Computed values

- Mn2AlCr3S8 in R-3m, (01-15) surface: r2SCAN meta-GGA (remark: may be polar) surface formation energy 0.87 J/m^2
- LaMg2Bi2 in P-3m1, (11-21)-oriented surface: DFT (PBEsol) surface formation energy 0.49 J/m^2
- ZnNiGeO4 in P4122, (110)-oriented surface: r2SCAN+U surface formation energy 1.31 J/m^2
- K2Zn(NH2)4 in P-1, (100) surface: r2SCAN+rVV10 surface formation energy 0.27 J/m^2
- Cs6HgO2 in P-31m, (2-1-12)-oriented surface: r2SCAN+rVV10 surface formation energy 0.20 J/m^2
- NiAl2 in I4/mmm, (213)-oriented surface, spin-restricted: r2SCAN meta-GGA surface formation energy 1.80 J/m^2
- Co4Ir5 in Immm, (031)-oriented surface: r2SCAN meta-GGA surface formation energy 2.34 J/m^2
- La4Ti3O12 in R-3, (10-17)-oriented surface: r2SCAN+rVV10 surface formation energy 1.35 J/m^2
- Pb2TeSe in R-3m, (21-34)-oriented surface: r2SCAN meta-GGA surface formation energy 0.27 J/m^2
- TcSi in P213, (321)-oriented surface: r2SCAN meta-GGA surface formation energy 2.65 J/m^2
- SrRuO4 in I41/a, (112) surface: r2SCAN meta-GGA surface formation energy 0.55 J/m^2
- HgZnSn2Sb4 in I-4, (213) surface: r2SCAN+rVV10 surface formation energy 0.59 J/m^2